DFT results

When LaAlO3(10-14) [R-3c] deposited on AlP(110) [F-43m] is calculated with r2SCAN+rVV10, the work of separation is 2.08 J/m2, the shortest interatomic distance across the interface is 1.79 Å and the interfacial dipole shift is -2.10 eV. When HfSSe on GaS is calculated with HSE06 with r2SCAN's spin-orbit shift, the theoretical band gap of GaS is 3.30 eV and the theoretical band gap of HfSSe is 1.41 eV. We ran r2SCAN+rVV10 on BaCu4S3(010) [Cmcm] deposited on BaSb2O6(10-11) [P-31m] and found that its work of separation is 0.901 J/m2, its shortest interatomic distance across the interface is 1.96 Å and its interfacial dipole shift is -2.05 eV. We ran r2SCAN+rVV10 with HSE06 band edges on a BaAl2O4(0001) [P6_322]/BaAgP(0001) [P6_3/mmc] stack and found that its barrier height for holes going from BaAl2O4 to BaAgP is -3.79 eV and its barrier height for electrons going from BaAgP to BaAl2O4 is 1.11 eV. When F-43m ZnTe(110) on Fd-3m Ca2Ta2O7(110) is calculated with r2SCAN+rVV10, the work of separation is 0.320 J/m2, the shortest interatomic distance across the interface is 1.95 Å and the interfacial dipole shift is 1.37 eV. When R-3m Sr3V2O8(0001) on P42/mnm NiF2(101), fit 2 is calculated with r2SCAN+rVV10 with HSE06 band edges, the barrier height for holes going from Sr3V2O8 to NiF2 is 1.31 eV and the barrier height for electrons going from NiF2 to Sr3V2O8 is 0.550 eV. When Pb(100) [Fm-3m] deposited on Sb2S3(100) [Pnma] is calculated with r2SCAN+rVV10, the shortest interatomic distance across the interface is 3.14 Å and the interfacial dipole shift is -0.382 eV. We ran r2SCAN+rVV10 on Pbcn CaNb2O6(100) on I-4 ZnGa2Se4(100) and found that its work of separation is 0.224 J/m2, its shortest interatomic distance across the interface is 3.05 Å and its interfacial dipole shift is -0.469 eV. We ran r2SCAN+rVV10 on LuNiSb(110) [F-43m] deposited on MgO(100) [Fm-3m] and found that its work of separation is 0.865 J/m2, its shortest interatomic distance across the interface is 2.32 Å and its interfacial dipole shift is 1.80 eV. We ran r2SCAN+rVV10 with HSE06 band edges on a MoTe2(0001) [P6_3/mmc]/Ba2ZrS4(001) [I4/mmm] stack and found that its barrier height for holes going from MoTe2 to Ba2ZrS4 is 0.191 eV and its barrier height for electrons going from Ba2ZrS4 to MoTe2 is 0.0376 eV. We ran r2SCAN on Mn4FeGe3 (P-31m) and found that its formation enthalpy is -0.18 eV per atom. We ran r2SCAN+rVV10 on P-3m1 Ba3MgNb2O9(0001) on P63/mmc MoSe2(0001) and found that its work of separation is 0.465 J/m2, its shortest interatomic distance across the interface is 3.01 Å and its interfacial dipole shift is -0.381 eV. We ran r2SCAN on Hf3Fe on an a-Al2O3 substrate (remark: a learned potential made the glass) and found that its workfunction of the detached gate metal is 3.48 eV and its ideal work of separation with unrelaxed surfaces is 3.40 J/m2. We ran r2SCAN+rVV10 on Mo2B(001) [I4/mcm] deposited on SnO(001) [P4/nmm] (remark: this method failed a lab check: work of separation) and found that its work of separation is 1.64 J/m2. We ran r2SCAN on orthorhombic BiY3O7 (Cmcm, orthorhombic) and found that its shear modulus is 83 GPa and its modulus of elasticity is 212 GPa. When a Li2PdO2(001) [Immm]/La2O3(110) [Ia-3] stack is calculated with r2SCAN+rVV10 with HSE06 band edges, the barrier height for holes going from Li2PdO2 to La2O3 is 0.846 eV and the barrier height for electrons going from La2O3 to Li2PdO2 is -0.818 eV. We ran r2SCAN+rVV10 with HSE06 band edges on the 1L-PbI2/PtTe2 interface (remark: this method failed a lab check: a barrier's change between two contacts, against spectra) and found that its Schottky barrier to the valence band is 2.44 eV. When Al(110) [Fm-3m] deposited on ZrMo2O8(001) [C2/c] is calculated with r2SCAN+rVV10 (remark: this method failed a lab check: work of separation), the work of separation is 1.84 J/m2. When the junction between β-Al1.5In0.25Ga0.25O3 and β-AlGaO3 (substrate: β-Ga2O3(010)) is calculated with a dielectric-dependent hybrid with spin–orbit coupling, the barrier height for electrons going from β-Al1.5In0.25Ga0.25O3 to β-AlGaO3 is 0.137 eV, the theoretical band gap of β-Al1.5In0.25Ga0.25O3 is 6.18 eV and the theoretical band gap of β-AlGaO3 is 6.12 eV. We ran r2SCAN+rVV10 on PdTe(10-10) [P6_3/mmc] deposited on AlGaAs2(100) [P-4m2] [zincblende (110)] (remark: this method failed a lab check: work of separation) and found that its work of separation is 1.01 J/m2. We ran r2SCAN+rVV10 on I41/amd Sn(110) on Cmce Ga(111) and found that its work of separation is 1.30 J/m2, its shortest interatomic distance across the interface is 2.81 Å and its interfacial contact potential is 0.276 eV. When Fm-3m Cu(100) on P4/nmm ThOTe(001) is calculated with r2SCAN+rVV10 (remark: this method failed a lab check: work of separation), the work of separation is 1.04 J/m2. When YNi2(100) [Fd-3m] deposited on Cu(100) [Fm-3m], lattice match 2 is calculated with r2SCAN+rVV10, the work of separation is 3.53 J/m2, the shortest interatomic distance across the interface is 2.44 Å and the interfacial contact potential is -0.568 eV. We ran r2SCAN+rVV10 on Fm-3m Pt(100) on Fd-3m LaMg2(100) and found that its work of separation is 4.45 J/m2, its shortest interatomic distance across the interface is 2.55 Å and its interfacial contact potential is 2.89 eV. When CaS(100) [Fm-3m] deposited on Ge(100) [Fd-3m] is calculated with r2SCAN+rVV10, the shortest interatomic distance across the interface is 2.51 Å and the interfacial dipole shift is -1.85 eV. We ran r2SCAN+rVV10 on CuGaSe2(110) [I-42d] deposited on ZnSe(110) [F-43m] and found that its work of separation is 1.07 J/m2, its shortest interatomic distance across the interface is 2.39 Å and its interfacial dipole shift is 0.150 eV. When TiAl3(112) [I4/mmm] deposited on TaB2(0001) [P6/mmm] is calculated with r2SCAN+rVV10, the work of separation is 4.26 J/m2, the shortest interatomic distance across the interface is 2.61 Å and the interfacial contact potential is -0.701 eV. We ran r2SCAN+rVV10 on MoO2(010) [P2_1/c] deposited on HfO2(111) [Fm-3m], lattice match 2 (remark: this method failed a lab check: work of separation) and found that its work of separation is 1.79 J/m2. We ran r2SCAN+rVV10 with HSE06 band edges on HfSiO4(100) covered by Au(111) and found that its Schottky barrier to the conduction band is 3.01 eV. When PtSe2(0001) [P-3m1] deposited on LiCoO2(0001) [R-3m] is calculated with r2SCAN+rVV10, the shortest interatomic distance across the interface is 2.56 Å and the interfacial dipole shift is 2.63 eV. We ran r2SCAN on Nb2CP MAX phase (10-12) and found that its surface energy is 2.17 J/m2. We ran r2SCAN+rVV10 on I41/a SrWO4(101) on Pmc21 AlInN2(010) [wurtzite (10-10)] and found that its work of separation is 0.877 J/m2, its shortest interatomic distance across the interface is 2.21 Å and its interfacial dipole shift is -1.55 eV.